Simulation summary

Compound  Space group  Functional  Remark  Calculated bandgap [eV]
rhombohedral Ba<sub>3</sub>Tb<sub>4</sub>O<sub>9</sub>  R32  DFT (r2SCAN)  4f levels left out  3.77
rhombohedral LiScSe<sub>2</sub>  R-3m  r2SCAN+rVV10  -  1.43